Computed values

With PET-MAD-S 1.6 (machine-learned potential), we obtain for Ta(Ti) (14-fold site) in Ti3Ru [P4/mmm, no. 123] (substituted fraction x = 1/24) a substitution energy of -0.01 eV. Calculations on K substituting for Ba (6-fold site) in Ba2Ca2PBiO [I4mm] (1 in 10) with hybrid DFT (HSE06) (remark: doubtful) yield a substitution energy of 2.02 eV. With r²SCAN+D3(BJ), we obtain for a vanadium-for-Al substitution in B20 PtAl (substituted fraction x = 1/32) a substitution energy of 1.73 eV. Calculations on Mn(Si) in B20 NiSi (substituted fraction x = 1/16) with DFT (r2SCAN) yield a substitution energy of -1.03 eV. With DFT (r2SCAN), we obtain for Ge(Ga) (site 8 of 8) in Ga2AsSb [P1, no. 1] (substituted fraction x = 1/16) (remark: doubtful) a substitution energy of 1.35 eV. With PET-MAD-S 1.6 (machine-learned potential), we obtain for Bi(Sn) in Y3RhPd2Sn3 [P31m, no. 157] (substituted fraction x = 1/9) a substitution energy of 0.35 eV. Calculations on As(S) (site 4 of 4) in Ta2WMoS8 [Imm2, no. 44] (substituted fraction x = 1/16) with rVV10 yield a substitution energy of 1.96 eV. With PET-MAD-S 1.6 (machine-learned potential), we obtain for In(Si) (site 6 of 6) in PdSi3P2 [P1, no. 1] (substituted fraction x = 1/18) a substitution energy of 0.52 eV. With DFT (PBEsol), we obtain for Bi substituting for Ge (4-fold site) in Sr2MgRh4Ge3 [C222] (1 in 9) a substitution energy of 0.55 eV. With MACE-MPA-0 (machine-learned potential), we obtain for As(Ti) in geikielite (MgTiO3) (substituted fraction x = 1/8) a substitution energy of 6.04 eV. With hybrid DFT (HSE06), we obtain for Hg substituting for In in Cu3In [P63/mmc] (1 in 6) (remark: doubtful: it includes the strain energy of another functional's geometry) a substitution energy of 0.39 eV. Calculations on Ta(Zr) in Hf3Zr2Ge3 [P63/mcm, no. 193] (substituted fraction x = 1/8) with hybrid DFT (HSE06) yield a substitution energy of 0.48 eV.